- delta-dinickel silicide, interstitial Co atom: r2SCAN meta-GGA (remark: with the framework broken) binding energy of one added Co atom -3.12 eV
- LaAl$_2$Si$_2$ [P$\bar{3}$m1, trigonal]: r2SCAN meta-GGA volume 22 Å³ per atom
- TlZnAsO$_4$ [P2$_1$, monoclinic]: HSE06 hybrid DFT calculated band gap 4.8 eV
- LiScO2 [I41/amd]: r²SCAN+rVV10 bulk modulus 134 GPa